8-formula-unit perovskite SrHfO3 cell containing 2 Gd in place of Sr and 1 vacant Sr site, lowest arrangement found, stress-free, space group Pm, pseudocubic axes a ≤ b ≤ c / DFT (PBEsol) (remark: the same calculation in r2SCAN+rVV10 missed its lab check) / wavenumber of the soft transverse optical phonon polarised along a 83 cm^-1 / ω_soft (E ∥ b) 128 cm^-1 / soft TO mode frequency for E ∥ c 259 cm^-1 / soft-mode dielectric strength normalised to the sum over all polar phonons (E ∥ a) 0.20 / relative contribution of the soft mode to the lattice dielectric constant along b 0.12 / soft-mode share of the c-axis lattice permittivity 0.23
NaCl-type MgO with 4 Ga on Mg sites and 2 vacant Mg sites in 16 formula units, lowest arrangement found, stress-free, space group C2/m, pseudocubic axes a ≤ b ≤ c / DFT-LDA (remark: the same calculation in r2SCAN+rVV10 missed its lab check) / wavenumber of the soft transverse optical phonon polarised along a 197 cm^-1 / ω_soft (E ∥ b) 362 cm^-1 / soft TO mode frequency for E ∥ c 154 cm^-1 / soft-mode dielectric strength normalised to the sum over all polar phonons (E ∥ a) 0.11 / relative contribution of the soft mode to the lattice dielectric constant along b 0.13 / soft-mode share of the c-axis lattice permittivity 0.44
Pb-doped CaTiO3 perovskite (1 Pb replacing Ca per 8 f.u.), stress-free, space group Pm, pseudocubic axes a ≤ b ≤ c / r2SCAN+rVV10 (remark: this method missed its lab check; the perovskite cell's tilts and polarity may come from its cation order; the cell is polar, so this may be a frozen ferroelectric's response) / wavenumber of the soft transverse optical phonon polarised along a 75 cm^-1 / ω_soft (E ∥ b) 83 cm^-1 / soft TO mode frequency for E ∥ c 109 cm^-1 / soft-mode dielectric strength normalised to the sum over all polar phonons (E ∥ a) 0.65 / relative contribution of the soft mode to the lattice dielectric constant along b 0.31 / soft-mode share of the c-axis lattice permittivity 0.42
(Mg, Sb) co-doped rutile TiO2 with 2 Mg and 4 Sb on Ti sites in 12 formula units, lowest arrangement found, stress-free, space group Pmmn, the ideal rutile cell's axes a ≤ b / DFT (PBEsol) (remark: the same calculation in r2SCAN+rVV10 missed its lab check; undoped rutile TiO2 comes out much too soft) / wavenumber of the soft transverse optical phonon polarised along a 49 cm^-1 / ω_soft (E ∥ b) 49 cm^-1 / soft TO mode frequency for E ∥ c 166 cm^-1 / soft-mode dielectric strength normalised to the sum over all polar phonons (E ∥ a) 0.32 / relative contribution of the soft mode to the lattice dielectric constant along b 0.32 / soft-mode share of the c-axis lattice permittivity 0.16
perovskite BaZrO3 supercell of 8 formula units with 1 O replaced by N and another 1 by F, lowest arrangement found, stress-free, space group Pmm2, pseudocubic axes a ≤ b ≤ c / r2SCAN+rVV10 (remark: this method missed its lab check; its symmetry isn't settled) / wavenumber of the soft transverse optical phonon polarised along a 116 cm^-1 / ω_soft (E ∥ b) 118 cm^-1 / soft TO mode frequency for E ∥ c 106 cm^-1 / soft-mode dielectric strength normalised to the sum over all polar phonons (E ∥ a) 0.45 / relative contribution of the soft mode to the lattice dielectric constant along b 0.42 / soft-mode share of the c-axis lattice permittivity 0.48
Ruddlesden-Popper Sr5Ti4O13 with Sr-site Pb substitution (x = 2/2 per formula unit), lowest arrangement found, stress-free, space group P-1, the ideal Ruddlesden-Popper cell's axes a ≤ b / DFT-LDA (remark: the same calculation in r2SCAN+rVV10 missed its lab check) / wavenumber of the soft transverse optical phonon polarised along a 90 cm^-1 / ω_soft (E ∥ b) 59 cm^-1 / soft TO mode frequency for E ∥ c 68 cm^-1 / soft-mode dielectric strength normalised to the sum over all polar phonons (E ∥ a) 0.54 / relative contribution of the soft mode to the lattice dielectric constant along b 0.11 / soft-mode share of the c-axis lattice permittivity 0.21
anatase TiO2 with 1 Nd for Ti and 1 Ta for Ti in 16 formula units, lowest arrangement found, stress-free, space group P1, the ideal anatase cell's axes a ≤ b / r2SCAN+rVV10 (remark: this method missed its lab check; functionals disagree on whether it's polar; the cell is polar, so this may be a frozen ferroelectric's response) / wavenumber of the soft transverse optical phonon polarised along a 265 cm^-1 / ω_soft (E ∥ b) 249 cm^-1 / soft TO mode frequency for E ∥ c 299 cm^-1 / soft-mode dielectric strength normalised to the sum over all polar phonons (E ∥ a) 0.29 / relative contribution of the soft mode to the lattice dielectric constant along b 0.34 / soft-mode share of the c-axis lattice permittivity 0.25